With HSE06, we obtain for O_i near the a-HfO2/a-Al2O3 interface (z = 5.5 Å into a-Al2O3 (z = 0 at interface 1), bonding neighbors: q = +1, 1 Al + 1 O, and q = -2, 3 Al) (remark: one site in one model; a metastable level; not converged with the cell's size; this method missed its lab check; includes rebonding) a vertical level above valence band of amorphous HfO2 (charge -1 to -2) of 3.99 eV, a relaxation energy after the vertical transition (charge -1 to -2) of 2.32 eV and a mass-weighted displacement ΔQ between the charge states (-1/-2) of 5.3 amu^½ Å.